Calculated properties

formula, symmetry, theory, remark, result
CoCu₂Sr₂O₂S₂, "I4/mmm, #139", r2SCAN, "In frozen waves, with the same functional and other k-points, the mode nearest to the one at 323 cm⁻¹ lies at 338, so that frequency is doubtful", axial strain εa (%) at a volume strain of 1% 0.21; percentage change in lattice constant c for a volume change of 1% 0.58
GeAs₂Te₄, "R3̄m, #166", r2SCAN+rVV10, -, axial strain εa (%) at a volume strain of 1% 0.14; percentage change in lattice constant c for a volume change of 1% 0.72
FeBa₂Ge₂O₇, "P4̄2₁m, #113", r2SCAN+U, -, axial strain εa (%) at a volume strain of 1% 0.29; percentage change in lattice constant c for a volume change of 1% 0.42
X1-yttrium orthosilicate, -, r2SCAN, -, axial strain εa (%) at a volume strain of 1% 0.39; percent change in lattice parameter b per 1% change in volume 0.25; percentage change in lattice constant c for a volume change of 1% 0.33
Co₂SeO₃F₂, "Pnma, #62", r2SCAN+U, -, axial strain εa (%) at a volume strain of 1% 0.31; percent change in lattice parameter b per 1% change in volume 0.23; percentage change in lattice constant c for a volume change of 1% 0.47
ZnCuYAs₂, "P3m1, #156", r2SCAN, -, axial strain εa (%) at a volume strain of 1% 0.32; percentage change in lattice constant c for a volume change of 1% 0.35
AlCdAsSe, "R3m, #160", r2SCAN+rVV10, -, axial strain εa (%) at a volume strain of 1% 0.36; percentage change in lattice constant c for a volume change of 1% 0.28
TiVO3, R-3, r2SCAN+U, -, axial strain εa (%) at a volume strain of 1% 0.28; percentage change in lattice constant c for a volume change of 1% 0.45
double perovskite DySr₂SbO₆, -, r2SCAN, -, axial strain εa (%) at a volume strain of 1% 0.31; percent change in lattice parameter b per 1% change in volume 0.34; percentage change in lattice constant c for a volume change of 1% 0.33
Li2O, Pnma, r2SCAN, -, axial strain εa (%) at a volume strain of 1% 0.26; percent change in lattice parameter b per 1% change in volume 0.37; percentage change in lattice constant c for a volume change of 1% 0.37
BaSeO₄ (barium selenate), "Pnma, #62", r2SCAN, -, axial strain εa (%) at a volume strain of 1% 0.25; percent change in lattice parameter b per 1% change in volume 0.43; percentage change in lattice constant c for a volume change of 1% 0.32
L10 TiGa, P4/mmm, r2SCAN, -, axial strain εa (%) at a volume strain of 1% 0.34; percentage change in lattice constant c for a volume change of 1% 0.32
Hf3GeO8, I-42m, r2SCAN, -, axial strain εa (%) at a volume strain of 1% 0.27; percentage change in lattice constant c for a volume change of 1% 0.45
Fe₃B₂, "P4/mbm, #127", r2SCAN, -, axial strain εa (%) at a volume strain of 1% 0.30; percentage change in lattice constant c for a volume change of 1% 0.41
α-nickel molybdate, -, r2SCAN+U, -, axial strain εa (%) at a volume strain of 1% 0.34; percent change in lattice parameter b per 1% change in volume 0.40; percentage change in lattice constant c for a volume change of 1% 0.19
Mn₅Ca₂Ba₇O₂₀, "R3̄m, #166", r2SCAN+U, -, axial strain εa (%) at a volume strain of 1% 0.36; percentage change in lattice constant c for a volume change of 1% 0.29
Zr2Zn, I4/mmm, r2SCAN, -, axial strain εa (%) at a volume strain of 1% 0.31; percentage change in lattice constant c for a volume change of 1% 0.38
PbSnTe2, R3m, r2SCAN+rVV10, -, axial strain εa (%) at a volume strain of 1% 0.25; percentage change in lattice constant c for a volume change of 1% 0.51
Mn3Ni, P63/mmc, r2SCAN, -, axial strain εa (%) at a volume strain of 1% 0.33; percentage change in lattice constant c for a volume change of 1% 0.35
Ni₄LaB, "P6/mmm, #191", r2SCAN, -, axial strain εa (%) at a volume strain of 1% 0.34; percentage change in lattice constant c for a volume change of 1% 0.31
Co₂BaGe₂, "I4/mmm, #139", r2SCAN, -, axial strain εa (%) at a volume strain of 1% 0.27; percentage change in lattice constant c for a volume change of 1% 0.45
GeSiS3, P21/c, r2SCAN+rVV10, -, axial strain εa (%) at a volume strain of 1% 0.39; percent change in lattice parameter b per 1% change in volume 0.53; percentage change in lattice constant c for a volume change of 1% 0.10
HfNi4P2, P42/mnm, r2SCAN, -, axial strain εa (%) at a volume strain of 1% 0.38; percentage change in lattice constant c for a volume change of 1% 0.25
WMo3, R-3m, r2SCAN, -, axial strain εa (%) at a volume strain of 1% 0.33; percentage change in lattice constant c for a volume change of 1% 0.34
molybdenite (molybdenum disulfide), "P6₃/mmc, #194", r2SCAN+rVV10, -, axial strain εa (%) at a volume strain of 1% 0.11; percentage change in lattice constant c for a volume change of 1% 0.78
ordered In₀.₇₅Ga₀.₂₅Sb, "I4̄2m, #121", r2SCAN+rVV10, -, axial strain εa (%) at a volume strain of 1% 0.34; percentage change in lattice constant c for a volume change of 1% 0.33
low-temperature Ir₂LaSi₂, -, r2SCAN, -, axial strain εa (%) at a volume strain of 1% 0.21; percentage change in lattice constant c for a volume change of 1% 0.57
BiCrO₃ (bismuth chromite), "C2/c, #15", r2SCAN+U, -, axial strain εa (%) at a volume strain of 1% 0.32; percent change in lattice parameter b per 1% change in volume 0.44; percentage change in lattice constant c for a volume change of 1% 0.28
AgAlSe₂O₈, "C2/m, #12", r2SCAN, -, axial strain εa (%) at a volume strain of 1% 0.32; percent change in lattice parameter b per 1% change in volume 0.03; percentage change in lattice constant c for a volume change of 1% 0.62
calcium carbide-III, "C2/m, #12", r2SCAN, -, axial strain εa (%) at a volume strain of 1% 0.28; percent change in lattice parameter b per 1% change in volume 0.40; percentage change in lattice constant c for a volume change of 1% 0.32
Ba3LaIrO6, R-3c, r2SCAN, -, axial strain εa (%) at a volume strain of 1% 0.39; percentage change in lattice constant c for a volume change of 1% 0.23
Y2WO6, P212121, r2SCAN, -, axial strain εa (%) at a volume strain of 1% 0.29; percent change in lattice parameter b per 1% change in volume 0.34; percentage change in lattice constant c for a volume change of 1% 0.38